We ran r2SCAN+rVV10 on the reaction HfCp2Cl2 → Hf(C5H5)2Cl* + Cl* (HfCp2Cl2 = dichlorobis(cyclopentadienyl)hafnium) at a full inhibitor layer of (dimethylamino)trimethylsilane (bound by SiMe3(NMe2) → SiC5H14N* + ½ H2; 1.9 per nm²), less one molecule per cell, on clean (0001) surface of ruthenium (cell footprint 1.57 nm²) (remark: not checked against measurements) and found that its energy of the adsorbed products relative to the separated reactants is -1.92 eV.

When the reaction CH2C(C)O* → CHC(C)O* + H* on Mo(111) is calculated with optB88-vdW//rev-vdW-DF2 (remark: not checked against measurements), the reaction energy with each species adsorbed separately is 0.00 eV.

When the reaction Al(CH3)3* + CuCl* → Al(CH3)3Cl* + Cu* on the Al-terminated θ-CuAl2(001) surface is calculated with optB88-vdW//rev-vdW-DF2 (remark: this method puts whole depositions too far uphill; the surface itself rearranges), the reaction energy with each species adsorbed separately is 0.08 eV.

We ran rev-vdW-DF2 on the elementary step SiBrCl3* + * → SiBrCl2* + Cl* on TaSi2(10-12) with Si termination (remark: not checked against measurements) and found that its reaction energy with each species adsorbed separately is -1.18 eV.

We ran rev-vdW-DF2 on r2SCAN+rVV10 geometries on the reaction Si-Si + NH3 → Si-NH2 + H-Si of one molecule with one Si-Si bond in hydrogenated amorphous SiC with 42 atomic percent hydrogen (simulated as Si40C44H60) (local environment of one typical 2.33 Å bond: 1 H, 1 C and 2 Si around the attacked Si, 3 C and 1 Si around the departing Si, with angles of 99°, 103° and 114° to the bond at the latter) (remark: the same calculation in r2SCAN+rVV10 missed its lab check on reaction energies; the glass is a bond-switching model; other bonds change too) and found that its ΔrE relative to the infinitely separated molecule and glass, negative if exoergic is 1.60 eV.

We ran RPBE//r2SCAN+rVV10 on the etch step (*O)3Si(OH) + HF(g) + HF(g) → (*O)2SiF(OH) + *OH + HF(g) (HF breaking the Si-O back bond, with a second HF as the proton's relay) on amorphous SiO2 surface with 1.4 free OH/nm² (at the silicon atom originally bound to oxygen at 1.62, 1.64, 1.64 and 1.66 Å, with the 1.66 Å bond being cleaved, 1.45 nm² slab model) (remark: not checked against measurements; one patch of a glass that a learned potential made; one site of one small amorphous model; other bonds change too; the surface is metastable, as it has a lower form) and found that its relative energy of the separated products (separated reactants = 0) is -1.62 eV, its ΔE (separated reactants → adsorbed products) is -1.92 eV and its energy required to desorb the volatile reaction product is 0.30 eV.

When the reaction NH* + O* → OH* + N* on Mo/Si-terminated tetragonal MoSi2(110) is calculated with optB88-vdW//rev-vdW-DF2 (remark: not checked against measurements), the reaction energy with each species adsorbed separately is 0.51 eV.

When the reaction Ti(NH2)F* → Ti(NH2)* + F* on N/Ti-terminated TiN(100) is calculated with RPBE//rev-vdW-DF2 (remark: this method puts whole depositions too far uphill), the reaction energy with each species adsorbed separately is 1.47 eV.

When the reaction AlH(acac)* → Al(acac)* + H* on Rh(111) (acac: acetylacetonate) is calculated with RPBE//rev-vdW-DF2 (remark: this method puts whole depositions too far uphill), the reaction energy with each species adsorbed separately is 0.02 eV.

When the reaction Si-O + HF → Si-F + H-O of one molecule with one Si-O bond in boron-doped amorphous silica (4 B per 15 Si, Si30B8O72 supercell) (site selected as typical, Si–O distance 1.63 Å, first shell of 4 O for the attacked Si and 2 Si for the leaving O, Si–O–Si = 126°) is calculated with r2SCAN+rVV10 (remark: this method missed its lab check on reaction energies; the glass is a bond-switching model), the ΔrE relative to the infinitely separated molecule and glass, negative if exoergic is 0.21 eV.

We ran optB88-vdW//r2SCAN+rVV10 on the reaction N-H* + Ru(tmm)(CO)3 → N-Ru(CO)3(tmm·H)* (Ru(tmm)(CO)3 = tricarbonyl(trimethylenemethane)ruthenium) at a full inhibitor layer of acetylacetone (enol) (bound by Hacac + NH2* → C5H7O2* + NH3; 3.4 per nm²), less one molecule per cell, on amorphous Si3N4 with 4.3 NH2 and 4.3 NH per 100 Å² of surface (cell footprint 1.16 nm²) (remark: not checked against measurements; its edge-sharing tetrahedra may be unusually reactive; one patch of a glass that a learned potential made; other bonds change too; the slab has a lower form) and found that its energy of the adsorbed products relative to the separated reactants is 0.63 eV.

We ran optB88-vdW//r2SCAN+rVV10 on the reaction BCl3 → BCl2* + Cl* (opening one of the surface's Si-Si bonds) on H-passivated Si(100)-2×1 with each dimer atom bonded to one H (cell footprint 1.18 nm²) (remark: not checked against measurements) and found that its adsorbed-product state energy with respect to the isolated reactants (with annealing of the surface) is -0.34 eV.

We ran optB88-vdW//rev-vdW-DF2 on the reaction AlCl2* → AlCl* + Cl* on Al-terminated γ-TiAl(110) (remark: this method puts whole depositions too far uphill) and found that its reaction energy with each species adsorbed separately is 0.24 eV.

We ran r2SCAN+rVV10//rev-vdW-DF2 on the conversion of adsorbed Nb(CH3)3Cl2 and adsorbed SiI3 into adsorbed Nb(CH3)3Cl and adsorbed SiClI3 on Si-terminated NbSi2(10-12) (remark: this method puts whole depositions too far uphill) and found that its reaction energy with each species adsorbed separately is 0.63 eV.

We ran optB88-vdW//rev-vdW-DF2 on CH3CH(CH3)NCH(O)CHNCH(CH3)CH3* → CH3CH(CH3)NCHCHO* + CH3CH(CH3)N* on Ni(111) (remark: not checked against measurements) and found that its reaction energy with each species adsorbed separately is -1.12 eV.

When the reaction [C6H13S]* + MoCl5 → Cl* + [C6H13S]MoCl4 at a full inhibitor layer of hexanethiol (bound by HexSH + OH* → C6H13S* + H2O; 4.5 per nm²) on amorphous Al2O3 with 7.2 OH per nm² (1.11 nm² cell) is calculated with optB88-vdW//r2SCAN+rVV10 (remark: not checked against measurements; one patch of a glass that a learned potential made; the separated products may be too high; the slab has a lower form), the overall energy change of reaction from isolated reactants to isolated products is 0.12 eV.

We ran rev-vdW-DF2 on the elementary step SiClF* + * → SiCl* + F* on Mo3Si(110) with Si termination (remark: not checked against measurements) and found that its reaction energy with each species adsorbed separately is 0.15 eV.

We ran HSE06-D3(BJ)//r2SCAN+rVV10 on the etch step (*Ge)(*Si)SiCl2 + HCl(g) → (*Si)SiCl3 + *GeH (HCl breaking the Si-Ge back bond; once the site has reacted with 1 HCl) on Si0.5Ge0.5(100)-(2×1), with one Cl on each dimer atom (simulation cell with a 1.22 nm² cross-section parallel to the surface) (remark: not checked against measurements; includes the strain of a crowded layer; one random arrangement of the alloy; other bonds change too) and found that its reaction energy from the separated reactants to the product is 0.83 eV.

We ran r2SCAN+rVV10//rev-vdW-DF2 on the CH3NCH(a) → CH3NC(a) + H(a) step on the C49-TiSi2(021) slab terminated by Si (bulk cell with a < c < b) (remark: not checked against measurements) and found that its reaction energy with each species adsorbed separately is 0.28 eV.

When the reaction HfCp(OMe)3 → Hf(OMe)3* + C5H5* (HfCp(OMe)3 = (cyclopentadienyl)trimethoxohafnium) on clean (0001) surface of cobalt (cell footprint 0.84 nm²) is calculated with r2SCAN+rVV10 (remark: not checked against measurements), the adsorbed-product state energy with respect to the isolated reactants (with annealing of the surface) is -2.59 eV.

We ran optB88-vdW//rev-vdW-DF2 on scission of chemisorbed Ta(CH2) into adsorbed Ta and adsorbed CH2 on Al-terminated Al3Ta(110) (remark: this method puts whole depositions too far uphill) and found that its reaction energy with each species adsorbed separately is 0.62 eV.

When the chlorine-transfer step Cp2ScCl* + AlCl2* → Cp2Sc* + AlCl3* on Al3Sc(111) with Al/Sc termination is calculated with optB88-vdW//rev-vdW-DF2 (remark: this method puts whole depositions too far uphill), the reaction energy with each species adsorbed separately is 0.32 eV.

We ran r2SCAN+rVV10 on the reaction BH* → B* + H* (decomposition of an adsorbed fragment; the group's H moves to a surface Ge atom that is bonded to its site) bridging neighbouring atoms of two dimers in one row (Ge and Ge) on otherwise clean Ge(001)-2×1 (2.56 nm² cell) (remark: not checked against measurements; other bonds change too; the surface rearranged as it relaxed) and found that its energy of reaction is 0.80 eV.

When the reaction Al-O + H2O → Al-OH + H-O of one molecule with one Al-O bond in amorphous Zr2Al2O7 network (lowest of all such bonds tested) is calculated with r2SCAN on r2SCAN+rVV10 geometries (remark: the same calculation in r2SCAN+rVV10 missed its lab check on reaction energies; a learned potential made the glass; the search is unsure in glasses with a metal; the attacked bond doesn't fully break), the ΔrE relative to the infinitely separated molecule and glass, negative if exoergic is -0.60 eV.